DFT results

Q: What does r2SCAN+rVV10 give for a surface Al atom (bonded to 9 Al, and to Ta of the adsorbate; level with the adsorbate-free surface's top heavy atom) beside intact adsorbed TaCl5 on bare Al(111) (coverage 0.91 per nm²)?
A: The shortest Al–Al bond is 2.77 Å, the maximum Al–Al bond length is 3.01 Å and the distance from surface Al to the bonded Ta atom of the adsorbate is 2.74 Å.